First-principles data

At the DFT (PBEsol) level, w-GaN:Gd with Gd at 33.3% of cation sites (no applied stress, one SQS realization with cell contents Ga32Gd16N48) (remark: the same calculation in r2SCAN+rVV10 missed its lab check) shows an electronic dielectric constant in the basal plane of 6.84 and an out-of-plane optical dielectric constant (parallel to c) of 6.90.

At the r²SCAN on r²SCAN+rVV10 geometries level, the reaction Si-N + HBr → Si-Br + H-N of one molecule with one Si-N bond in Si2N2O in non-crystalline form (cleavage of one typical 1.75 Å bond between the attacked Si (bonded to 2 O, 2 N) and N (bonded to 3 Si, at 131° and 132° to the cleaved bond)) (remark: the same calculation in r2SCAN+rVV10 missed its lab check on reaction energies; a learned potential made the glass) shows a ΔrE relative to the infinitely separated molecule and glass, negative if exoergic of 2.23 eV.

According to PBEsol ΔSCF on r²SCAN+rVV10 geometries, a surface Hf atom (bonded to 4 F and 4 O; 2.2 Å below the adsorbate-free surface's top heavy atom; one of 2 alike) beside reacted HfI4 (split into HfI3 (on F) and I (on Hf)) on fluorinated monoclinic HfO2(-111), with 18.3 F per nm² (coverage 0.76 per nm²) (remark: its lab check passed, but had no case like this; the surface is metastable, as it has a lower form; its calibration, in a metal, may not carry over; other products may be lower; less sure, as electrons probably drifted into a level that the hole pulls down; less sure for a transition metal in a compound) has a BE(Hf 4f7/2) relative to E_vac of the surface prior to adsorption (single-line experimental calibration) of 24.36 eV.

According to r²SCAN+rVV10, zinc blende GaN with Ca on 16.7% of the cation sites and Ge on 16.7% of the cation sites (stress-free, one quasi-random Ga32Ca8Ge8N48 cell) has an effective coordination number around Ga of 3.9, an average length of bonds to Ga of 1.953 Å, an effective coordination number around Ge of 3.9, an average length of bonds to Ge of 1.886 Å, an effective coordination number around Ca of 4.0 and an average length of bonds to Ca of 2.246 Å.

At the B2GP-PLYP-D3(BJ)//ωB97X-D3(BJ) level, the unimolecular decomposition of GeBrI3(g) to GeI3(g) and Br(g) (remark: not checked against measurements) shows a bond dissociation energy (BDE) at 0 K of 2.93 eV.

According to ωB97M-V/SMD//B3LYP-D4 with no outer waters, the aqueous conversion of [NbO(C2O4)(OH)(H2O)2] (distorted octahedral, singlet, ligand bound by 2 carboxyl O) to [NbO(C2HO4)(OH)2(H2O)2] (octahedral, singlet, ligand bound by 1 carboxyl O, protonated at carboxyl O) (balanced by liquid water; ligand, in any protonation state: oxalate) (remark: not checked against measurements) has a standard Gibbs free energy change at 25 °C of 18.1 kJ/mol.

At the r2SCAN meta-GGA level, Al at the Σ11 (332)[1-10] symmetric tilt grain boundary in fcc Cu (one solute atom per 1.20 nm²) (remark: only its sign was checked against measurements) shows a Rice-Wang change in work of separation per solute atom, solute left in its as-cleaved position (negative if embrittling) of -0.04 eV and a change in the Griffith work of interfacial separation due to the solute (solute left at the site where cleavage finds it) of -0.01 J/m^2.

According to DFT (PBEsol), calcium- and titanium-codoped wurtzite AlN, with 8.33% and 8.33% of cation sites occupied, respectively ((0001) film, εxx = εyy = +3%, single SQS cell (Al40Ca4Ti4N48), single ferroelectric domain) (remark: not checked against measurements) has a piezoelectric stress constant e33 of 2.67 C/m², a piezoelectric stress constant e31 of -0.47 C/m², a piezoelectric stress constant e15 of -0.14 C/m² and a clamped-film piezoelectric coefficient e31,f of -2.02 C/m².

At the LAK ΔSCF on r²SCAN geometries level, an In atom (neighbours O at 2.07, 2.12, 2.13, 2.14, 2.26 and 2.64 Å; nearest metal Ga at 3.03 Å; 2.43 Å from the defect) at interstitial H (charge +1; as a hydroxyl; nearest metals In at 2.4 Å, Ga at 2.5 Å, In at 2.6 Å, Ga at 3.0 Å and Ga at 3.4 Å) in amorphous ternary oxide containing indium and gallium in a mole ratio of 1 to 5 (remark: not checked against measurements; a learned potential made the glass; without the cell's charged background, about 0.2 eV higher per unit of positive charge) shows an In 3d core-level binding energy shift relative to the In average in the defect-free film of 0.01 eV.

At the HSE06 hybrid DFT level, P on Si's site in beta-Si3N4 (space group P63/m) (charge 0, spin 1/2, about C1 symmetry, nucleus: N with 1 P at 1.69 Å and 2 Si at 1.74 to 1.75 Å, 1.69 Å from the atom with the most spin) (remark: this charge is never the stable one) shows a ¹⁴N HFC principal value Aii (lowest in magnitude) of 20.6 MHz, a ¹⁴N A-tensor eigenvalue of intermediate magnitude of 20.7 MHz, an A(¹⁴N) principal value (largest in magnitude) of 28.9 MHz and a core polarisation term of the ¹⁴N isotropic HFCC of -1.96 MHz.

According to transition-state theory on ωB97M-V//PBE0-D3(BJ), the gas-phase reaction Ta(NtBu)(NMe2)3 + H2 → Ta(NtBu)H(NMe2)2 + HNMe2 (remark: not checked against measurements) has a log10 of the reaction frequency per molecule (s⁻¹) in 100 Pa of co-reactant at 200 °C of -8.0, a log10 of the reaction frequency per molecule (s⁻¹) in 100 Pa of co-reactant at 300 °C of -5.8 and a log10 of the reaction frequency per molecule (s⁻¹) in 100 Pa of co-reactant at 400 °C of -4.4.

At the ωB97M-V//ωB97X-D3(BJ) level, the loss of H⁻ from SiH3 on gas-phase electron attachment to leave neutral SiH2 (remark: not checked against measurements) shows a thermodynamic threshold (T = 0 K) of 2.05 eV.

At the scalar-relativistic MP2 level, the He–Y pair (neutral atoms, isolated) (head-on approach along the lowest potential curve found, at the stated c.m. energy) (remark: not checked against measurements) shows an apsis of the collision at 1000 eV of 0.2525 Å and an apsis of the collision at 3000 eV of 0.143 Å.

According to RPBE//rev-vdW-DF2, the reaction CCCC* → CCC* + C* on Al/Rh-terminated RhAl(110) (remark: not checked against measurements) has a reaction energy with each species adsorbed separately of 1.63 eV.

According to DFT (PBEsol), the band of the O-H stretch of OH bonded to three Zn (2 modes per cell) at the reacting site before the step O-H* + SiMe3(NMe2) → O-SiMe3* + HNMe2 on hydroxylated (0001) surface of wurtzite ZnO with 5.6 bridging OH groups per nm² (cell area 1.1 nm²) (remark: not checked against measurements; the slab has an unscreened polarization field) has an integrated IR absorption intensity per cell, polarised along the surface normal of 3.2 km/mol.

According to transition-state theory on r²SCAN+rVV10, trichloro(propyl)silane adsorbed on amorphous SiO2 surface with an OH density of 4.1 nm⁻² (1.45 nm² supercell, gas pressure 10 Pa) (remark: not checked against measurements; one patch of a glass that a learned potential made; the slab has a lower form) has a log10(equilibrium coverage) of the molecularly adsorbed species at 250 °C, as a fraction of sites and with reactions neglected of -6.6.

At the r2SCAN meta-GGA level, a H interstitial defect adjacent to a H interstitial defect (H_{i}–H_{i}) in cubic scandium oxide (space group Ia-3) (charge-state-specific ground-state geometry) (remark: the pair may not be bound; not checked against measurements) shows an E(2+/0) - E_VBM of 2.59 eV, a dε(+2/0)/dP, referenced to the VBM of -5 meV/GPa and a pressure derivative of the (+2/0) level depth below the conduction-band minimum of 13 meV/GPa.

At the transition-state theory with Eckart tunneling on ωB97M-V//ωB97X-D3(BJ) level, gas-phase silyl group transfer between TaI5 and SiH2Cl2 producing Ta(SiHCl2)I4 and HI (remark: not checked against measurements) shows a log10 rate constant (cm3 molecule-1 s-1, 100 °C, high-P limit) of -30.9, a log10 rate constant (cm3 molecule-1 s-1, 200 °C, high-P limit) of -27.6, a log10 rate constant (cm3 molecule-1 s-1, 300 °C, high-P limit) of -25.5 and a log10 rate constant (cm3 molecule-1 s-1, 400 °C, high-P limit) of -24.0.

At the DD-PBE0 level, oxygen interstitial (O_i) in a-In-Ga-Zn-O with In:Ga:Zn = 2:1:3 (at a site where it rests at charge 0 as a peroxide ion, with O bonded to Zn at 2.01 Å, Zn at 2.01 Å, Zn at 2.05 Å, and O bonded to Zn at 1.92 Å, In at 2.20 Å, Fermi level at the conduction band minimum, against ½O2) (remark: a learned potential made the glass; not checked against measurements, and a related check on crystals missed; one site in one model) shows a formation energy of the defect in the 0 charge state of 0.75 eV and a formation energy of the defect in the -2 charge state of -1.65 eV.

At the rev-vdW-DF2//r²SCAN+rVV10 level, GaMe3 adsorbed on Si(100)-(2×1), with one Cl on each dimer atom (adsorbed as the whole molecule, 0.85 per square nanometre) (remark: not checked against measurements; at best metastable, as a reacted form is lower in r2SCAN+rVV10) shows an adsorption energy, negative when adsorption is favourable of -0.32 eV.

At the transition-state theory with Eckart tunneling on ωB97M-V//ωB97X-D3(BJ) level, the gas-phase reaction between IrCl3 and atomic H yielding IrCl2 and HCl by abstraction (remark: not checked against measurements; in ωB97M-V at 300 °C it's limited by collisions, so only an upper bound; overstated, as the saddle lies below the reactants; strong spin-orbit coupling is left out) shows a log10 of the fraction of collisions leading to reaction at 100 °C (high-pressure limit) of 0.0, a log10 of the fraction of collisions leading to reaction at 200 °C (high-pressure limit) of 0.0, a log10 of the fraction of collisions leading to reaction at 300 °C (high-pressure limit) of 0.0 and a log10 of the fraction of collisions leading to reaction at 400 °C (high-pressure limit) of 0.0.

According to CCSD(T)//ωB97X-D3(BJ), the electron-induced dipolar dissociation of gaseous CO2 into O⁻ and CO⁺ (remark: not checked against measurements) has a thermodynamic threshold (T = 0 K) of 17.95 eV.

At the PBEsol ΔSCF on r²SCAN+rVV10 geometries level, a C atom (bonded to 3 H and Si; one of 3 alike) of gaseous aminotrimethylsilane (SiMe3(NH2)) (free molecule) shows a C 1s core ionization energy (vacuum-level reference, calibrated using one measured peak) of 289.81 eV and a C 1s BE shift from C with 4 bonded H neighbors in CH4 vapor of -1.03 eV.

At the RPBE//rev-vdW-DF2 level, the reaction H2* → 2 H* on Ru(0001) precovered with 1.3 dmpd per nm² (1.59 nm² cell, dmpd: 2,4-dimethylpentadienyl) shows an ETS − EIS, with the adsorbed reactant as initial state of 0.14 eV, an ETS − E(separately adsorbed products) of 0.67 eV and a TS energy vs. gas-phase reactant of -0.16 eV.